Calculated properties

Within DFT (PBEsol), trigonal TaNbVN3 [P3m1] (remark: doubtful: two programs disagree under PBEsol) is found to have an optical constant k at λ = 589 nm of 2.005 and an optical constant k at λ = 193 nm of 2.436.
Within HSE06 hybrid DFT, Na5AgAs2S8 [Pm] (remark: doubtful) is found to have an optical constant k at λ = 589 nm of 0.000.
BiSbOS2 [Cmc21] was studied in r2SCAN meta-GGA (remark: doubtful: two programs disagree under PBEsol), where its optical constant k at λ = 589 nm equals 0.327.
rhombohedral Hf3Ta3Zr2V [R3] was studied in DFT (PBEsol) (remark: doubtful), where its optical constant k at λ = 589 nm equals 3.377.
Within ωB97X, rhombohedral PbZrO3 [R-3c] is found to have an optical constant k at λ = 589 nm of 0.000 and an optical constant k at λ = 193 nm of 0.000.
GeS2 [P42/nmc] was studied in MVS (remark: doubtful), where its optical constant k at λ = 589 nm equals 0.000 and its optical constant k at λ = 193 nm equals 2.249.
Zr2TiO4 [Fmmm] was studied in DFT (PBEsol) (remark: doubtful), where its optical constant k at λ = 589 nm equals 3.840.
Na2AgAsS4 [Pmn21] was studied in HSE06 hybrid DFT (remark: doubtful), where its optical constant k at λ = 589 nm equals 0.000.
Within r2SCAN meta-GGA, MnP-type VS (remark: doubtful: two programs disagree under PBEsol) is found to have an optical constant k at λ = 589 nm of 3.047.
Hf_Zr in hexagonal ZrVB4 [P6/mmm] (1/4 substitution) was studied in r2SCAN meta-GGA (remark: doubtful: two programs disagree under PBEsol), where its optical constant k at λ = 589 nm equals 3.019.
Within HSE06 hybrid DFT, triclinic ordered FeGe4As1.5P2.5 [P1] (remark: doubtful) is found to have an optical constant k at λ = 589 nm of 0.006.
Within DFT (PBEsol), cubic Lu3AlN [Pm-3m] (remark: doubtful: two programs disagree under PBEsol) is found to have an optical constant k at λ = 589 nm of 3.554.
trigonal Sc2In3AlN6 [P31m] was studied in SCAN (remark: doubtful), where its optical constant k at λ = 589 nm equals 0.253.
Within WC+SOC, Sb substituting for Hg in HgTe [F-43m] (25% Sb) (remark: doubtful) is found to have an optical constant k at λ = 589 nm of 1.545 and a RI at 193 nm of 1.290.
Within r2SCAN meta-GGA, cubic Zn3PbSe4 [Pm-3m] (remark: doubtful: two programs disagree under PBEsol) is found to have an optical constant k at λ = 589 nm of 2.112.
Within r2SCAN meta-GGA, Sc_Bi⁰ in triclinic ScBiO3 [P-1] (30-atom supercell) is found to have an optical constant k at λ = 589 nm of 0.000.